1. free-standing 1T-SnS₂ monolayer with Au at the S site: r2SCAN+rVV10 (remark: depends on the cell's size; such values missed their lab check) transition level ε(-/0) measured from the VBM 2.17 eV, transition level ε(-/0) measured down from the CBM -0.21 eV, (0/-1) transition level referenced to vacuum -4.95 eV
2. rhombohedral BaTiO3 (R3m), Ge on Ba's site: DD-RSH-CAM transition level ε(0/2+) measured from the VBM 2.53 eV, transition level ε(0/2+) measured down from the CBM 2.77 eV